Relaxed structures from a DFT study of these cases:
- C on O's site with added F near the interface of amorphous SiO2 on amorphous InGaZnO4 (model 2)
- C on O's site near the interface of amorphous SiO2 on amorphous InGaZnO4 (model 2)

They can include metastable forms and reference structures, such as a clean host or a free molecule. Learned potentials proposed many of the starting structures, and made any amorphous part.

A periodic cell (CFGa20In20O149Si35Zn20, charge +5), relaxed in HSE06:
246
Lattice="11 0 0 0 11 0 0 0 26.7144" pbc="T T T"
In 8.286 5.789 0.006
O 1.351 6.962 0.039
Zn 8.926 1.168 0.109
O 6.94 1.461 0.179
Zn 10.644 3.48 0.494
O 7.152 3.987 0.534
O 6.582 6.947 0.608
O 6.74 9.485 0.837
Zn 5.784 0.136 0.87
O 9.681 10.59 0.911
Zn 2.848 7.791 1.024
Ga 2.497 10.606 1.029
O 9.867 7.844 1.212
Zn 0.064 6.344 1.593
Zn 2.317 2.681 1.661
O 1.529 9.147 1.747
O 4.162 0.028 1.794
O 9.509 2.472 1.801
O 0.878 4.267 1.909
O 3.846 6.469 1.892
O 9.02 5.433 2.038
O 1.553 0.94 2.05
In 8.515 9.204 2.072
Zn 10.498 0.747 2.332
In 7.809 3.522 2.507
In 5.725 6.773 2.489
O 3.401 3.46 2.983
O 6.531 2.08 3.274
In 2.731 5.385 3.288
O 1.051 6.776 3.338
O 7.452 7.762 3.322
Ga 4.431 10.325 3.504
O 8.907 10.748 3.46
In 10.883 3.57 3.583
O 6.653 5.221 3.606
Ga 1.533 8.602 3.57
Ga 8.439 6.122 3.67
O 3.419 8.813 3.798
O 6.234 10.245 3.796
Zn 4.726 2.434 3.979
Ga 7.379 0.673 4.093
Zn 1.8 0.757 4.073
O 0.12 1.675 4.189
O 9.016 4.051 4.293
O 3.681 0.7 4.481
O 0.76 9.996 4.536
O 4.186 6.312 4.691
O 1.445 4.537 5.034
Zn 10.071 0.238 5.095
Zn 6.792 8.783 5.068
O 9.35 6.679 5.206
Ga 5.665 5.282 5.285
O 8.423 1.252 5.533
O 4.582 3.713 5.542
O 1.694 7.915 5.65
Ga 3.631 7.898 5.578
In 0.366 6.273 5.728
O 6.593 6.9 5.994
Ga 2.794 3.699 6.094
O 4.909 9.213 6.057
In 8.602 3.137 6.233
O 5.853 1.298 6.262
O 6.948 4.463 6.485
Ga 0.898 9.468 6.45
O 7.897 9.609 6.47
In 4.144 0.238 6.566
O 2.488 1.941 6.571
Ga 8.194 6.008 6.639
O 10.967 0.066 6.829
O 9.599 4.756 7.035
Zn 7.361 0.374 7.136
Zn 5.762 2.953 7.251
O 3.749 7.387 7.444
O 2.369 10.226 7.411
Zn 5.74 7.839 7.473
O 10.655 8.451 7.616
Ga 1.302 1.006 7.654
O 3.139 4.484 7.718
O 1.015 6.109 7.76
Ga 8.846 8.864 7.813
O 7.751 2.131 8.062
O 8.241 7.061 8.205
O 10.969 2.593 8.286
Zn 10.986 4.57 8.404
Ga 2.865 6.159 8.499
O 4.764 0.049 8.631
In 3.627 9.235 8.917
Zn 3.027 3.134 9.052
Ga 0.302 7.396 9.066
O 8.241 9.806 9.246
O 2.115 1.489 9.259
C 10.355 2.044 9.281
O 5.077 3.041 9.254
O 5.482 8.3 9.274
O 10.381 0.815 9.406
O 2.101 7.659 9.615
Ga 7.874 2.768 9.736
O 7.396 4.59 9.67
O 10.335 5.823 9.825
Ga 8.521 6.058 9.752
F 1.715 4.555 9.943
O 4.197 5.802 9.99
O 9.729 2.831 10.117
Ga 5.573 4.587 10.176
In 5.168 1.098 10.331
Zn 9.698 10.313 10.477
O 10.697 8.557 10.551
In 6.881 8.845 10.618
O 2.992 10.151 10.769
Ga 2.111 0.815 10.946
O 7.06 1.941 11.172
O 8.017 7.008 11.239
Zn 0.335 4.77 11.474
In 1.516 8.921 11.477
O 3.559 1.889 11.568
O 5.721 10.447 11.56
Ga 4.022 6.525 11.685
O 0.574 0.195 11.751
O 8.465 9.663 11.943
O 1.081 3.01 11.979
O 5.816 4.721 12
O 5.477 7.67 12.201
In 9.66 7.886 12.409
Ga 2.793 3.246 12.547
O 2.895 7.739 12.528
O 10.983 6.263 12.554
O 3.177 5.073 12.653
In 7.282 0.178 12.794
Zn 6.833 3.269 12.845
In 10.869 1.658 13.05
In 6.936 6.262 13.017
In 4.396 9.429 12.982
O 0.502 8.772 13.442
O 8.094 4.565 13.63
O 2.642 10.342 13.638
Zn 1.324 6.851 13.694
O 9.075 0.666 13.783
O 6.213 1.774 13.822
O 10.339 3.263 14.089
O 8.395 7.417 14.053
O 5.791 10.379 14.313
O 2.898 3.135 14.428
Si 1.342 9.829 14.408
O 5.496 6.222 14.632
In 3.694 5.183 14.655
O 0.296 0.05 14.776
Si 9.134 4.012 14.806
Si 5.749 0.826 15.078
Si 9.673 10.973 15.144
O 2.267 6.519 15.344
O 9.111 9.496 15.339
Si 8.346 8.093 15.542
O 4.303 1.252 15.657
O 8.146 3.058 15.673
O 4.2 8.198 15.748
O 9.797 5.077 15.847
O 1.68 9.044 15.78
Si 3.391 2.538 15.873
Si 5.507 7.248 15.928
O 6.777 8.199 15.928
Si 2.673 7.864 16.236
O 6.799 0.921 16.297
O 4.274 3.925 16.29
O 9.397 0.859 16.43
Si 8.11 1.803 16.682
O 9.002 7.294 16.747
O 2.242 2.303 16.927
O 5.325 6.213 17.151
Si 9.51 5.845 17.257
Si 4.914 4.719 17.628
O 2.66 7.605 17.784
O 6.132 3.832 18.08
O 8.426 5.017 18.114
O 0.468 0.894 18.237
O 8.18 2.334 18.189
O 10.743 6.17 18.238
Si 1.74 1.891 18.425
Si 7.624 3.756 18.719
O 3.722 4.801 18.666
O 2.926 1.093 19.204
O 1.317 3.228 19.212
O 9.908 9.803 19.239
Si 2.683 7.949 19.377
Si 10.809 0.138 19.516
O 3.153 9.465 19.587
Si 10.961 6.588 19.808
O 1.219 7.59 19.911
O 3.718 6.982 20.125
Si 3.851 5.385 20.193
Si 2.67 10.859 20.249
O 9.884 1.186 20.34
O 7.554 3.773 20.313
O 9.754 7.461 20.445
O 1.079 10.76 20.459
O 0.198 5.19 20.601
Si 9.339 9.02 20.583
Si 1.273 3.976 20.651
O 5.33 5.1 20.671
O 7.744 9.064 20.904
O 2.707 4.636 21.025
Si 6.536 4.369 21.422
O 3.374 0.136 21.664
O 7.757 0.547 21.846
Si 9.373 0.619 21.769
O 0.986 2.843 21.763
O 9.877 10.029 21.794
O 5.617 9.907 22.124
Si 7.212 10.025 22.117
O 5.883 3.165 22.273
O 7.272 5.485 22.281
Si 4.405 10.703 22.816
O 9.99 1.552 22.932
Si 0.418 2.282 23.146
O 8.804 7.411 23.337
O 9.564 5 23.418
Si 8.217 5.909 23.497
O 5.021 0.997 23.569
Si 5.343 2.568 23.641
O 7.776 9.728 23.624
O 3.696 9.775 23.945
O 1.33 1.228 24.003
O 3.943 3.257 24.163
O 0.427 3.493 24.22
Si 8.82 8.698 24.302
O 0.905 6.016 24.35
Si 10.731 4.908 24.486
O 6.468 2.878 24.781
O 10.256 9.219 24.763
O 7.476 5.696 24.888
O 3.165 7.325 24.871
Si 3.936 8.731 25.137
O 5.529 8.464 25.305
Si 2.06 6.291 25.433
Si 1.12 1.282 25.603
Si 3.442 3.443 25.671
O 8.12 8.238 25.739
O 2.791 4.897 25.9
O 10.693 1.83 26.148
O 10.175 4.958 26.052
O 2.305 2.345 26.243
O 1.405 10.82 26.239
Si 6.314 2.905 26.379
Si 6.662 8.305 26.413
O 3.495 9.256 26.613
O 4.701 3.093 26.677
In 10.943 9.145 26.66

A periodic cell (CFGa20In20O149Si35Zn20, charge +4, net moment 1 μB), relaxed in HSE06:
246
Lattice="11 0 0 0 11 0 0 0 26.7144" pbc="T T T"
In 8.304 5.746 0.028
O 1.347 6.958 0.007
Zn 8.947 1.188 0.153
O 6.941 1.441 0.187
Zn 10.682 3.461 0.551
O 7.2 3.954 0.582
O 6.622 6.924 0.623
O 6.739 9.465 0.819
Zn 5.792 0.114 0.857
O 9.695 10.586 0.913
Zn 2.854 7.755 1.015
Ga 2.509 10.564 1.033
O 9.857 7.848 1.175
Zn 0.069 6.37 1.582
Zn 2.361 2.605 1.679
O 9.518 2.412 1.789
O 3.884 6.383 1.753
O 1.548 9.116 1.757
O 4.185 10.969 1.798
O 0.966 4.143 1.941
O 9.128 5.421 2.034
O 1.584 0.88 2.081
In 8.511 9.206 2.056
Zn 10.515 0.725 2.379
In 5.72 6.704 2.521
In 7.927 3.516 2.604
O 3.437 3.39 3.019
In 2.789 5.339 3.21
O 1.162 6.726 3.212
O 6.595 2.074 3.314
O 7.464 7.763 3.278
Ga 4.494 10.268 3.507
O 8.962 10.71 3.475
O 6.803 5.181 3.589
Ga 8.521 6.19 3.622
Ga 1.578 8.523 3.575
In 0.089 3.517 3.707
O 3.465 8.753 3.786
O 6.298 10.24 3.815
Zn 4.787 2.401 3.973
Zn 1.851 0.652 4.111
Ga 7.452 0.671 4.131
O 0.175 1.57 4.25
O 9.23 4.015 4.358
O 4.408 6.275 4.424
O 3.751 0.651 4.484
O 0.857 9.884 4.633
O 1.563 4.517 5.112
O 9.418 6.764 5.124
Zn 6.882 8.775 5.079
Zn 10.081 0.086 5.155
Ga 5.782 5.253 5.287
O 8.518 1.299 5.524
Ga 3.718 7.736 5.503
O 4.654 3.674 5.603
O 1.772 7.713 5.671
O 6.662 6.903 5.936
In 0.35 6.189 5.972
O 4.945 9.088 6.034
Ga 2.828 3.505 6.125
O 5.909 1.09 6.387
In 9.046 3.163 6.353
O 7.154 4.44 6.407
O 8.139 9.612 6.384
Ga 1.029 9.341 6.529
In 4.128 0.111 6.562
O 2.448 1.727 6.565
Ga 8.247 6.082 6.569
O 10.952 10.861 6.943
Zn 7.597 0.383 7.101
Zn 6.001 2.889 7.076
O 9.793 5.126 7.052
O 4.083 6.702 7.091
O 2.588 9.855 7.383
O 10.85 2.836 7.467
Zn 5.705 7.797 7.451
Ga 0.855 1.327 7.558
O 10.81 8.244 7.676
Ga 9.012 8.838 7.778
O 3.064 3.988 7.894
O 7.944 2.19 7.988
O 1.29 5.997 8.084
O 8.177 7.154 8.168
Ga 3.125 5.78 8.295
Zn 0.032 4.438 8.502
O 4.31 0.537 8.773
Zn 3.228 2.336 8.85
O 5.395 8.635 9.115
O 5.582 3.066 9.183
In 3.534 9.523 9.186
O 8.346 9.804 9.189
O 1.553 1.388 9.273
Ga 0.498 7.297 9.259
Ga 7.564 2.918 9.567
O 7.388 4.779 9.648
Ga 8.568 6.174 9.694
O 9.659 1.256 9.948
O 4.153 5.789 9.881
O 10.35 5.799 9.852
O 2.296 7.806 9.973
Ga 5.55 4.653 10.177
In 5.246 1.25 10.478
In 6.854 8.904 10.52
Zn 9.746 10.256 10.477
O 10.697 8.43 10.608
C 9.867 2.15 10.725
O 9.567 3.357 10.666
Ga 1.899 0.939 11.003
O 3.57 2.376 10.981
F 1.292 4.151 10.971
O 2.988 10.377 11.059
O 7.153 2.009 11.177
O 7.943 7.096 11.183
Ga 3.621 6.8 11.392
O 5.723 10.506 11.508
In 1.399 9.092 11.649
O 0.303 10.942 11.6
Zn 10.62 4.71 11.881
O 8.396 9.692 11.918
O 5.8 4.713 11.989
O 5.26 7.76 11.957
Ga 2.668 3.473 12.22
O 1.585 2.017 12.472
O 3.102 5.265 12.483
In 9.538 7.958 12.459
O 2.754 7.861 12.679
In 7.261 0.187 12.792
Zn 6.89 3.329 12.793
O 10.725 6.314 12.811
In 6.735 6.374 12.884
In 4.271 9.52 12.929
In 10.765 1.462 13.099
O 10.241 3.434 13.593
O 0.368 8.819 13.6
O 6.188 1.82 13.713
O 7.998 4.697 13.675
Zn 1.196 6.918 13.769
O 2.534 10.36 13.777
O 9.007 0.606 13.914
O 8.139 7.527 13.996
O 2.904 3.385 14.315
O 5.68 10.454 14.258
In 3.681 5.331 14.465
O 5.43 6.424 14.585
Si 1.263 9.832 14.56
Si 9.16 4.07 14.657
O 0.221 0.072 14.908
Si 5.657 0.926 14.981
Si 9.61 10.894 15.267
O 2.242 6.562 15.355
O 9.13 9.395 15.411
O 4.227 1.417 15.514
O 8.375 2.952 15.531
Si 8.224 8.072 15.527
Si 3.342 2.73 15.745
O 9.924 5 15.765
O 4.118 8.319 15.794
Si 5.432 7.384 15.931
O 1.574 9.051 15.936
O 6.705 8.335 16.006
O 6.707 1.04 16.198
O 4.253 4.069 16.23
Si 2.622 7.878 16.283
O 9.265 0.722 16.568
Si 8.07 1.806 16.628
O 8.865 7.128 16.623
O 2.236 2.409 16.847
O 5.29 6.324 17.13
Si 9.559 5.781 17.166
Si 4.882 4.821 17.57
O 2.67 7.554 17.82
O 6.139 3.977 18.008
O 8.067 2.345 18.127
O 8.547 4.93 18.072
O 10.767 6.236 18.133
O 0.498 0.929 18.163
Si 1.777 1.927 18.34
Si 7.598 3.783 18.677
O 3.735 4.855 18.665
O 2.957 1.105 19.117
O 1.344 3.232 19.176
O 9.952 9.825 19.169
Si 10.834 0.176 19.446
Si 2.687 7.953 19.393
O 3.148 9.478 19.562
Si 10.958 6.599 19.728
O 1.215 7.593 19.912
Si 3.847 5.408 20.201
O 3.723 7.009 20.172
Si 2.695 10.896 20.196
O 9.89 1.204 20.274
O 7.52 3.795 20.27
O 9.741 7.473 20.348
O 1.102 10.826 20.404
O 0.17 5.183 20.5
Si 9.359 9.04 20.504
Si 1.262 3.984 20.609
O 5.304 5.095 20.724
O 7.764 9.091 20.826
O 2.678 4.666 21.004
Si 6.537 4.366 21.425
O 3.401 0.158 21.619
Si 9.4 0.624 21.711
O 0.983 2.858 21.731
O 9.905 10.035 21.72
O 7.785 0.553 21.8
O 5.637 9.925 22.062
Si 7.234 10.031 22.06
O 5.93 3.148 22.288
O 7.294 5.472 22.279
Si 4.427 10.704 22.779
O 10.022 1.538 22.882
Si 0.443 2.273 23.122
O 8.823 7.389 23.325
O 9.569 4.966 23.427
Si 8.234 5.891 23.503
O 5.045 0.987 23.553
O 7.793 9.709 23.557
Si 5.379 2.556 23.657
O 3.735 9.754 23.903
O 1.347 1.219 23.989
O 3.977 3.245 24.17
O 0.451 3.477 24.199
O 0.898 5.999 24.333
Si 8.822 8.688 24.277
Si 10.74 4.877 24.494
O 10.255 9.221 24.735
O 6.49 2.866 24.809
O 3.155 7.316 24.824
O 7.498 5.685 24.898
Si 3.94 8.711 25.111
O 5.525 8.416 25.306
Si 2.058 6.283 25.408
Si 1.14 1.278 25.596
Si 3.465 3.44 25.675
O 8.111 8.25 25.706
O 2.79 4.886 25.871
O 10.722 1.836 26.143
O 10.197 4.915 26.06
O 2.345 2.32 26.235
O 1.415 10.814 26.237
Si 6.34 2.901 26.415
Si 6.668 8.271 26.411
O 3.481 9.235 26.58
In 10.938 9.153 26.639
O 4.723 3.116 26.692

A periodic cell (CFGa20In20O149Si35Zn20, charge +3), relaxed in HSE06:
246
Lattice="11 0 0 0 11 0 0 0 26.7144" pbc="T T T"
In 8.221 5.724 0.008
O 1.29 6.953 0.044
In 10.875 9.22 0.014
Zn 8.904 1.248 0.171
O 6.894 1.451 0.197
Zn 10.659 3.5 0.561
O 7.145 3.96 0.59
O 6.557 6.918 0.633
O 6.712 9.481 0.82
Zn 5.763 0.125 0.895
Zn 2.788 7.789 1.043
O 9.63 10.659 0.959
Ga 2.461 10.608 1.053
O 9.826 7.963 1.31
Zn 10.989 6.431 1.618
Zn 2.337 2.639 1.715
O 4.132 0.032 1.789
O 9.466 2.469 1.768
O 3.815 6.41 1.761
O 1.503 9.155 1.772
O 0.938 4.174 1.945
O 9.081 5.473 1.996
O 1.53 0.928 2.081
In 8.437 9.309 2.147
Zn 10.422 0.794 2.439
In 5.644 6.743 2.536
In 7.875 3.53 2.627
O 3.436 3.451 3.01
In 2.739 5.377 3.236
O 1.09 6.762 3.248
O 7.376 7.805 3.278
O 6.531 2.133 3.353
Ga 4.439 10.323 3.496
O 8.858 10.812 3.544
O 6.751 5.218 3.567
Ga 8.454 6.242 3.578
Ga 1.533 8.57 3.607
In 0.052 3.587 3.718
O 3.432 8.798 3.76
O 6.243 10.285 3.752
Zn 4.73 2.463 4.038
Zn 1.799 0.719 4.113
O 0.13 1.642 4.243
Ga 7.292 0.75 4.308
O 9.177 4.05 4.329
O 4.363 6.324 4.442
O 3.69 0.699 4.471
O 0.786 9.969 4.606
O 1.529 4.581 5.088
O 9.359 6.823 5.07
Zn 6.788 8.816 5.053
Zn 10.056 0.165 5.18
Ga 5.748 5.274 5.278
Ga 3.688 7.814 5.509
O 8.525 1.337 5.593
O 1.743 7.825 5.603
O 4.595 3.759 5.666
In 0.303 6.279 5.845
O 6.626 6.911 5.92
O 4.946 9.137 6.026
O 5.952 1.161 6.119
Ga 2.787 3.663 6.224
In 9.007 3.183 6.365
O 7.129 4.454 6.367
O 8.009 9.652 6.374
In 4.136 0.224 6.541
Ga 8.218 6.085 6.525
Ga 1.006 9.445 6.502
O 2.468 1.866 6.557
O 9.755 5.115 6.943
O 10.991 10.978 6.957
Zn 7.532 0.41 7.15
Zn 5.986 2.912 7.112
O 3.991 6.858 7.134
O 2.583 9.96 7.315
Zn 5.723 7.785 7.434
O 10.708 8.34 7.526
Ga 0.949 1.407 7.596
O 10.779 2.812 7.563
Ga 8.924 8.858 7.718
O 1.128 6.1 7.854
O 7.776 2.2 8.005
O 2.823 4.278 7.961
O 8.175 7.142 8.143
Zn 0.043 4.495 8.383
Ga 2.958 6.121 8.417
O 4.701 0.206 8.609
O 5.236 3.09 9.016
In 3.64 9.406 9.023
Ga 0.351 7.338 9.06
O 8.339 9.86 9.136
Zn 3.158 2.868 9.157
O 5.443 8.383 9.197
O 1.781 1.489 9.266
O 7.427 4.652 9.53
O 2.205 7.779 9.523
Ga 7.979 2.823 9.671
Ga 8.555 6.108 9.656
O 10.345 5.772 9.752
O 4.159 5.77 9.925
Ga 5.605 4.592 10.039
O 9.457 1.358 10.157
In 5.286 1.226 10.262
Zn 9.785 10.315 10.388
O 10.661 8.394 10.487
In 6.933 8.896 10.488
O 9.523 3.364 10.859
O 3.097 10.256 10.928
Ga 2.009 0.838 10.968
C 9.891 2.133 11.04
O 7.045 2.068 11.128
O 3.674 2.325 11.065
F 1.345 4.013 11.216
O 7.996 7.055 11.154
In 1.468 8.953 11.392
O 5.795 10.51 11.431
O 0.434 10.825 11.38
Ga 3.969 6.53 11.604
O 5.864 4.8 11.871
O 8.453 9.689 11.874
Zn 10.608 4.645 11.975
O 5.397 7.721 12.104
Ga 2.739 3.29 12.395
O 2.795 7.715 12.415
In 9.615 7.965 12.391
O 1.762 1.75 12.574
O 3.25 5.096 12.625
In 7.302 0.215 12.726
Zn 6.828 3.342 12.736
O 10.777 6.306 12.752
In 4.358 9.517 12.787
In 6.879 6.34 12.919
In 10.799 1.477 12.953
O 0.489 8.778 13.439
O 8.056 4.635 13.641
Zn 1.331 6.874 13.607
O 6.243 1.837 13.744
O 10.363 3.435 13.71
O 2.68 10.247 13.725
O 9.06 0.593 13.857
O 8.273 7.493 14.002
O 5.771 10.437 14.195
O 2.922 3.266 14.407
Si 1.346 9.778 14.431
In 3.728 5.222 14.604
O 5.503 6.309 14.611
Si 9.205 4.045 14.676
O 0.299 0.008 14.786
Si 5.749 0.876 14.974
Si 9.698 10.89 15.189
O 2.277 6.533 15.297
O 9.183 9.403 15.402
O 8.378 2.957 15.548
Si 8.297 8.068 15.522
O 4.318 1.317 15.573
Si 3.402 2.601 15.807
O 9.906 5.01 15.797
O 4.176 8.233 15.808
O 1.616 9.009 15.834
Si 5.495 7.305 15.926
O 6.754 8.277 15.969
O 6.812 0.961 16.191
Si 2.649 7.846 16.233
O 4.312 3.959 16.279
O 9.399 0.746 16.493
Si 8.155 1.769 16.61
O 8.908 7.159 16.672
O 2.288 2.312 16.901
O 5.352 6.245 17.142
Si 9.554 5.781 17.194
Si 4.936 4.75 17.599
O 2.637 7.542 17.783
O 8.152 2.305 18.119
O 6.164 3.88 18.059
O 8.53 4.926 18.095
O 0.508 0.884 18.211
O 10.762 6.201 18.179
Si 1.787 1.878 18.386
Si 7.644 3.724 18.691
O 3.752 4.806 18.654
O 2.959 1.071 19.181
O 1.351 3.205 19.189
O 9.936 9.789 19.216
Si 2.688 7.92 19.36
Si 10.834 0.131 19.484
O 3.152 9.442 19.558
Si 10.967 6.573 19.762
O 1.23 7.562 19.92
O 3.737 6.975 20.124
Si 3.865 5.376 20.182
Si 2.691 10.841 20.227
O 9.896 1.17 20.305
O 7.553 3.734 20.288
O 9.761 7.447 20.408
O 1.099 10.758 20.437
O 0.19 5.159 20.536
Si 1.28 3.959 20.622
Si 9.359 9.009 20.56
O 5.331 5.068 20.684
O 7.765 9.054 20.889
O 2.703 4.639 21.001
Si 6.554 4.345 21.414
O 3.393 0.105 21.646
Si 9.397 0.606 21.744
O 0.999 2.83 21.74
O 7.782 0.528 21.829
O 9.902 10.017 21.768
O 5.636 9.904 22.112
Si 7.232 10.009 22.111
O 7.301 5.481 22.239
O 5.92 3.159 22.302
Si 4.421 10.69 22.814
O 10.008 1.548 22.897
Si 0.433 2.278 23.136
O 8.811 7.39 23.35
O 9.55 4.966 23.411
Si 8.214 5.888 23.491
O 5.027 0.996 23.553
O 7.785 9.703 23.613
Si 5.352 2.567 23.667
O 3.716 9.761 23.941
O 1.325 1.225 24.007
O 3.946 3.252 24.171
O 0.444 3.502 24.185
Si 8.807 8.67 24.33
O 0.858 6.023 24.351
Si 10.71 4.89 24.494
O 6.456 2.872 24.821
O 10.227 9.209 24.805
O 7.446 5.661 24.863
O 3.109 7.334 24.865
Si 3.91 8.72 25.153
O 5.496 8.421 25.328
Si 2.008 6.3 25.443
Si 1.102 1.299 25.614
Si 3.423 3.452 25.677
O 8.083 8.194 25.74
O 2.75 4.897 25.869
O 10.137 4.921 26.043
O 10.684 1.873 26.133
O 2.307 2.337 26.237
O 1.369 10.836 26.255
Si 6.29 2.904 26.427
Si 6.635 8.271 26.441
O 3.45 9.257 26.611
O 4.678 3.129 26.691

A periodic cell (Ga20In20O150Si35Zn20), relaxed in r2SCAN:
245
Lattice="11 0 0 0 11 0 0 0 26.7144" pbc="T T T"
O 1.303 7.022 0.013
In 10.954 9.127 0.012
In 8.315 5.943 0.142
Zn 8.95 1.165 0.233
O 6.973 1.524 0.233
Zn 10.612 3.492 0.575
O 7.162 4.062 0.594
O 6.541 7.071 0.664
O 6.742 9.649 0.915
O 9.715 10.564 1.003
Zn 2.792 7.777 1.125
O 9.708 7.754 1.095
Ga 2.485 10.617 1.092
Zn 6 0.407 1.461
Zn 10.988 6.337 1.63
O 3.812 6.341 1.717
O 9.48 2.416 1.797
Zn 2.285 2.607 1.77
O 1.462 9.151 1.767
O 4.173 10.985 1.829
O 0.918 4.171 1.938
O 1.55 0.898 2.139
O 9.121 5.379 2.075
In 8.463 9.202 2.177
Zn 10.477 0.713 2.485
In 7.817 3.429 2.606
In 5.639 6.673 2.565
O 3.481 3.406 2.971
O 6.482 1.866 3.199
In 2.712 5.327 3.218
O 1.086 6.765 3.185
O 7.435 7.668 3.316
Ga 4.422 10.209 3.509
O 6.699 5.079 3.584
Ga 1.503 8.549 3.619
O 8.833 10.741 3.559
In 10.957 3.571 3.723
Ga 8.464 6.043 3.707
O 3.415 8.688 3.73
O 6.24 10.173 3.766
Zn 4.711 2.361 4.024
O 0.053 1.604 4.222
Zn 1.808 0.799 4.356
O 9.063 4.032 4.376
O 4.355 6.234 4.422
O 3.76 0.6 4.512
Ga 7.249 0.64 4.45
O 0.799 9.952 4.613
O 1.496 4.563 5.036
Zn 6.834 8.679 5.049
Zn 10.014 0.062 5.169
O 9.342 6.767 5.171
Ga 5.697 5.139 5.32
Ga 3.673 7.716 5.492
O 4.575 3.608 5.638
O 1.722 7.768 5.604
O 8.535 1.273 5.656
In 0.289 6.214 5.93
O 6.608 6.782 5.93
O 4.97 9.014 6.007
Ga 2.741 3.553 6.113
O 6.055 1.053 6.178
O 2.251 1.775 6.225
O 8.101 9.56 6.277
In 8.997 3.094 6.496
O 7.08 4.323 6.454
Ga 0.991 9.384 6.522
In 4.223 0.073 6.565
Ga 8.177 5.973 6.6
O 10.966 10.915 6.905
O 9.724 5.047 7.059
O 4.012 6.692 7.058
Zn 7.617 0.267 7.346
Zn 6.11 2.755 7.304
O 2.602 9.841 7.3
Zn 5.7 7.668 7.445
Ga 0.896 1.363 7.539
O 10.79 2.799 7.631
O 10.749 8.318 7.691
Ga 8.919 8.735 7.673
O 2.739 4.191 7.843
O 1.139 6.111 7.947
O 7.919 2.073 8.207
O 8.143 7.063 8.184
Zn 0.107 4.475 8.427
Ga 3.016 5.986 8.383
O 4.86 0.011 8.603
O 2.135 1.478 8.898
O 8.14 9.816 8.985
O 5.242 2.944 9.135
Zn 3.296 2.959 9.134
In 3.59 9.33 9.063
O 5.341 8.179 9.22
Ga 0.485 7.349 9.257
O 7.497 4.491 9.538
O 10.843 0.618 9.67
Ga 8.542 5.983 9.677
O 2.455 7.45 9.702
O 4.215 5.527 9.884
O 10.385 5.758 9.86
Ga 8.302 2.563 9.955
Ga 5.73 4.457 10.156
Zn 9.622 10.159 10.184
In 5.13 1.072 10.351
O 9.749 1.252 10.478
In 6.798 8.786 10.518
Ga 1.751 1.039 10.617
O 10.876 8.574 10.632
O 2.83 10.415 10.663
O 7.032 1.703 11.093
O 3.368 2.214 11.165
O 8.018 6.992 11.156
Ga 3.719 6.746 11.253
O 9.017 3.405 11.527
O 0.888 3.293 11.568
O 5.608 10.342 11.556
Zn 10.508 4.729 11.709
In 1.434 9.457 11.818
O 8.425 9.631 11.76
O 5.916 4.566 12.002
O 5.341 7.59 12.044
O 0.882 0.517 12.155
Ga 2.542 3.442 12.293
O 2.997 5.266 12.421
O 2.785 7.905 12.442
In 9.611 7.951 12.412
In 10.415 1.952 12.518
In 7.298 0.186 12.655
Zn 7.278 3.294 12.664
O 10.774 6.277 12.741
In 6.876 6.262 12.886
In 4.421 9.346 13.084
Zn 1.372 6.859 13.483
O 0.4 8.82 13.616
O 9.116 0.638 13.72
O 6.39 1.882 13.755
O 8.137 4.787 13.785
O 2.641 10.195 13.859
O 8.205 7.608 13.995
O 10.356 3.295 14.088
O 2.857 3.276 14.236
In 3.803 5.257 14.32
O 5.834 10.47 14.295
O 5.538 6.341 14.604
Si 1.284 9.807 14.629
Si 9.203 4.112 14.826
Si 5.804 0.968 14.964
O 0.313 0.02 15.054
Si 9.693 0.05 15.129
O 2.329 6.497 15.217
O 4.306 1.396 15.439
O 9.031 9.604 15.404
Si 8.271 8.199 15.505
Si 3.359 2.656 15.671
O 8.177 3.201 15.722
O 4.169 8.24 15.782
O 9.942 5.083 15.926
Si 5.498 7.311 15.926
O 6.732 8.302 16.032
O 1.602 8.949 15.973
O 4.255 4.019 16.159
Si 2.654 7.766 16.209
O 6.724 1.093 16.301
O 9.341 0.947 16.409
Si 8.084 1.908 16.66
O 8.966 7.319 16.655
O 2.289 2.354 16.826
O 5.336 6.256 17.145
Si 9.512 5.918 17.234
Si 4.895 4.745 17.514
O 2.679 7.429 17.767
O 6.121 3.888 18.036
O 8.423 5.109 18.13
O 0.505 0.904 18.163
O 8.171 2.403 18.199
O 10.719 6.291 18.244
Si 1.788 1.906 18.309
O 3.744 4.785 18.622
Si 7.609 3.833 18.694
O 2.958 1.087 19.115
O 1.347 3.214 19.157
O 9.93 9.814 19.225
Si 2.708 7.911 19.314
Si 10.843 0.159 19.447
O 3.167 9.447 19.475
Si 10.98 6.618 19.812
O 1.256 7.603 19.928
Si 3.876 5.375 20.14
O 3.749 6.979 20.105
Si 2.706 10.848 20.161
O 9.934 1.217 20.283
O 7.55 3.845 20.304
O 1.115 10.759 20.385
O 9.8 7.494 20.508
Si 1.291 3.96 20.6
O 0.214 5.182 20.551
Si 9.376 9.056 20.594
O 5.333 5.111 20.693
O 7.778 9.097 20.913
O 2.722 4.631 20.972
Si 6.548 4.4 21.453
O 3.409 0.098 21.588
Si 9.402 0.672 21.72
O 1.017 2.833 21.725
O 7.78 0.596 21.763
O 9.921 10.088 21.778
O 5.643 9.936 22.129
Si 7.238 10.083 22.113
O 5.907 3.184 22.3
O 7.255 5.507 22.354
Si 4.403 10.716 22.81
O 9.994 1.618 22.88
Si 0.438 2.315 23.138
O 9.569 5.081 23.433
O 8.723 7.488 23.373
O 5.002 1.036 23.528
Si 8.206 5.961 23.575
O 7.826 9.851 23.61
Si 5.353 2.601 23.684
O 3.677 9.8 23.934
O 1.318 1.252 24.005
O 3.954 3.295 24.192
O 0.441 3.551 24.164
O 0.902 6.059 24.34
Si 8.788 8.773 24.359
Si 10.732 4.946 24.518
O 6.482 2.896 24.816
O 3.169 7.352 24.842
O 10.25 9.234 24.798
O 7.518 5.739 24.986
Si 3.894 8.778 25.18
Si 2.05 6.342 25.442
O 5.493 8.592 25.369
Si 1.113 1.31 25.628
Si 3.442 3.478 25.715
O 8.031 8.386 25.756
O 2.765 4.93 25.886
O 10.677 1.873 26.123
O 10.185 4.958 26.069
O 2.312 2.363 26.233
O 1.398 10.857 26.263
Si 6.349 2.963 26.437
Si 6.609 8.464 26.52
O 3.368 9.239 26.631
O 4.721 3.158 26.694
